DFT results

[PBEsol on HSE06 geometries] monoclinic HfO₂, Ti_Hf–V_O center, charge -2, spin 1, on the O site with 4 Hf at a mean 2.20 Å, about C1 symmetry, nucleus: Hf with 7 O at 2.07 to 2.26 Å, 3.39 Å from the atom with the most spin (remark: hardly checked against measurements for such a metal; the isotropic part lacks core polarization): isotropic hyperfine coupling constant of ¹⁷⁷Hf = 6.46 MHz, ¹⁷⁷Hf anisotropic hyperfine parameter b (A∥ = a + 2b) = -0.23 MHz